First-principles data

formula & symmetry & theory & result \\
\hline
intermetallic Sr2Pd2Au & #71 & DFT-r2SCAN & field gradient Vzz (Au) -27.0 ×10²¹ V/m²; field gradient's asymmetry (Au) 0.97; quadrupole coupling size (Au) 357 MHz; highest NQR line (Au) 204 MHz \\
Zr4RhPt & I422 & DFT-r2SCAN & field gradient Vzz (Pt) -15.7 ×10²¹ V/m²; field gradient's asymmetry (Pt) 0.00 \\
Ni2PtSi (nickel platinum silicide) & #123 & DFT-r2SCAN & field gradient Vzz (Pt) -22.4 ×10²¹ V/m²; field gradient's asymmetry (Pt) 0.00 \\
intermetallic Ba4PtCu3 & #25 & DFT-r2SCAN & field gradient Vzz (Pt) 17.5 ×10²¹ V/m²; field gradient's asymmetry (Pt) 0.76 \\
intermetallic Sr8Ga2Al & #12 & DFT-r2SCAN & field gradient Vzz (Al) 1.03 ×10²¹ V/m²; field gradient's asymmetry (Al) 0.37 \\
LaOsN3 & P21/c & DFT-r2SCAN & field gradient Vzz (Os) 27.0 ×10²¹ V/m²; field gradient's asymmetry (Os) 0.34 \\
Rb3AuGe4 (rubidium gold germanide) & #59 & DFT-r2SCAN & field gradient Vzz (Au) -46.6 ×10²¹ V/m²; field gradient's asymmetry (Au) 0.11; quadrupole coupling size (Au) 616 MHz; highest NQR line (Au) 309 MHz \\
intermetallic Sr6NiZn & #38 & DFT-r2SCAN & field gradient Vzz (Ni) 2.47 ×10²¹ V/m²; field gradient's asymmetry (Ni) 0.67; quadrupole coupling size (Ni) 9.68 MHz; highest NQR line (Ni) 5.19 MHz; field gradient Vzz (Zn) -6.66 ×10²¹ V/m²; field gradient's asymmetry (Zn) 0.45 \\
intermetallic Ca2NiAu & #38 & DFT-r2SCAN & field gradient Vzz (Au) 17.0 ×10²¹ V/m²; field gradient's asymmetry (Au) 0.70 \\
intermetallic Nb8Pt & #139 & DFT-r2SCAN & field gradient Vzz (Pt) 24.0 ×10²¹ V/m²; field gradient's asymmetry (Pt) 0.00 \\
AuO6Sb2 & #136 & DFT-r2SCAN & field gradient Vzz (Au) 30.6 ×10²¹ V/m²; field gradient's asymmetry (Au) 0.18; quadrupole coupling size (Au) 404 MHz; highest NQR line (Au) 203 MHz \\
Cu2AuCl6 (copper gold chloride) & #15 & r2SCAN+U+rVV10 & field gradient Vzz (Au) -2.98 ×10²¹ V/m²; field gradient's asymmetry (Au) 0.23 \\
intermetallic SrNi2Ir & #59 & DFT-r2SCAN & field gradient Vzz (Ir) -12.7 ×10²¹ V/m²; field gradient's asymmetry (Ir) 0.46; quadrupole coupling size (Ir) 250 MHz; highest NQR line (Ir) 129 MHz \\
intermetallic LaIr3Pd2 & #191 & DFT-r2SCAN & field gradient Vzz (Ir) -12.0 ×10²¹ V/m²; field gradient's asymmetry (Ir) 0.08 \\
intermetallic SrNiIrAl5 & #44 & DFT-r2SCAN & field gradient Vzz (Ir) -4.26 ×10²¹ V/m²; field gradient's asymmetry (Ir) 0.35; quadrupole coupling size (Ir) 84.0 MHz; highest NQR line (Ir) 42.9 MHz \\
IrLa6S2Se3 & #12 & r2SCAN+rVV10 & field gradient Vzz (Ir) -22.6 ×10²¹ V/m²; field gradient's asymmetry (Ir) 0.70; quadrupole coupling size (Ir) 447 MHz; highest NQR line (Ir) 241 MHz \\
intermetallic Mn6RhPt & #123 & DFT-r2SCAN & field gradient Vzz (Pt) -13.0 ×10²¹ V/m²; field gradient's asymmetry (Pt) 0.10 \\
IrPdZnIn & Pmmm & DFT-r2SCAN & field gradient Vzz (Ir) 11.5 ×10²¹ V/m²; field gradient's asymmetry (Ir) 0.18; quadrupole coupling size (Ir) 226 MHz; highest NQR line (Ir) 114 MHz \\
intermetallic LaIrPtAl2 & #129 & DFT-r2SCAN & field gradient Vzz (Ir) 27.7 ×10²¹ V/m²; field gradient's asymmetry (Ir) 0.00 \\
intermetallic IrIn3 & #62 & DFT-r2SCAN & field gradient Vzz (Ir) 3.13 ×10²¹ V/m²; field gradient's asymmetry (Ir) 0.52; quadrupole coupling size (Ir) 61.9 MHz; highest NQR line (Ir) 32.3 MHz \\
intermetallic Rh2AuZn9 & #123 & DFT-r2SCAN & field gradient Vzz (Au) 2.78 ×10²¹ V/m²; field gradient's asymmetry (Au) 0.00; quadrupole coupling size (Au) 36.7 MHz; highest NQR line (Au) 18.4 MHz \\
intermetallic La9Rh4Ir2 & #165 & DFT-r2SCAN & field gradient Vzz (Ir) -12.7 ×10²¹ V/m²; field gradient's asymmetry (Ir) 0.00; quadrupole coupling size (Ir) 250 MHz; highest NQR line (Ir) 125 MHz \\
intermetallic Sr2Ag3AuAl4 & #115 & DFT-r2SCAN & field gradient Vzz (Au) 2.89 ×10²¹ V/m²; field gradient's asymmetry (Au) 0.00 \\
ScZrRhAu & P4mm & DFT-r2SCAN & field gradient Vzz (Au) -9.22 ×10²¹ V/m²; field gradient's asymmetry (Au) 0.00; quadrupole coupling size (Au) 122 MHz; highest NQR line (Au) 61.0 MHz \\
Sn3Se2S & P-3m1 & r2SCAN+rVV10 & field gradient Vzz (Se) 1.65 ×10²¹ V/m² \\
Li6TlIrO6 (lithium thallium iridium oxide) & #166 & DFT-r2SCAN & field gradient Vzz (Tl) -5.24 ×10²¹ V/m²; field gradient's asymmetry (Tl) 0.49 \\
La2CoAuN (lanthanum cobalt gold nitride) & #123 & DFT-r2SCAN & field gradient Vzz (N) 0.17 ×10²¹ V/m²; field gradient's asymmetry (N) 0.18 \\
Ag3AuF12 & P-1 & DFT-r2SCAN & field gradient Vzz (Au) -6.23 ×10²¹ V/m²; field gradient's asymmetry (Au) 0.55; quadrupole coupling size (Au) 82.4 MHz; highest NQR line (Au) 43.3 MHz \\
K4HgSb2 (potassium mercury antimonide) & #166 & r2SCAN+rVV10 & field gradient Vzz (Hg) -65.2 ×10²¹ V/m²; field gradient's asymmetry (Hg) 0.00; quadrupole coupling size (Hg) 610 MHz; highest NQR line (Hg) 305 MHz \\
RhIr2Pt2 & C2/m & DFT-r2SCAN & field gradient Vzz (Pt) 0.39 ×10²¹ V/m²; field gradient's asymmetry (Pt) 0.04 \\
Ag2AuBr6 (silver gold bromide) & #14 & r2SCAN+rVV10 & field gradient Vzz (Ag) 4.76 ×10²¹ V/m²; field gradient Vzz (Au) -5.36 ×10²¹ V/m²; field gradient's asymmetry (Au) 0.47; quadrupole coupling size (Au) 70.9 MHz; highest NQR line (Au) 36.7 MHz \\
intermetallic Ti3Mn2Ir & #123 & DFT-r2SCAN & field gradient Vzz (Ir) -10.6 ×10²¹ V/m²; field gradient's asymmetry (Ir) 0.00 \\